Calculated properties

When VNbCSn [P6̄m2, #187] is calculated with HSE06, the theoretical band-gap energy is 0.00 eV. We ran WC on SiC [Imm2] and found that its theoretical band-gap energy is 0.32 eV. Experiment gives SiC (3C) a band gap of 2.3 eV (indirect; same value listed for 0 K and room temperature).